Calculated properties

Calculations on the bound vacancy–phosphorus pair in Co (#194) (FM, P coordinated by 12 Co) with RPBE yield an energy quantum of the softest of the three localised phosphorus vibrations with the host held fixed of 21 meV, a P LVM energy (middle of 3 modes, fixed host) of 21 meV and an energy of the highest of the three local vibrational modes of P in a frozen host lattice of 22 meV. With DFT (r2SCAN), we obtain for P_i migration in NZr (#225) (P on the N site with that atom kicked out in the ground state, at the highest saddle point for 3D diffusion, where P has 2 N and 2 Zr neighbors) a ħω of P (softer of two modes perpendicular to the path, fixed host) of 37 meV and a ħω of P (stiffer of two modes perpendicular to the path, fixed host) of 86 meV. With DFT (r2SCAN), we obtain for P trapped at a vacancy of N in TiAlN2 (I41/amd) (P next to 3 Al and 3 Ti) an energy quantum of the softest of the three localised phosphorus vibrations with the host held fixed of 55 meV, a P LVM energy (middle of 3 modes, fixed host) of 61 meV and an energy of the highest of the three local vibrational modes of P in a frozen host lattice of 65 meV.